DFT results

HSE06 hybrid DFT predicts that a sheet of indium monotelluride (InTe) has an ionization potential of 5.82 eV.

DFT (PBE) gives a sheet of bismuth tribromide (BiBr₃) an ionization potential of 7.31 eV.

LDA+U gives a sheet of Br4 Co1 Ni1 (in-plane strain: +0.75%, biaxial) an ionization potential of 7.03 eV.

DFT (PBE) predicts that a sheet of HfZrS4 (+6% biaxial strain in its plane) has an ionization potential of 6.62 eV.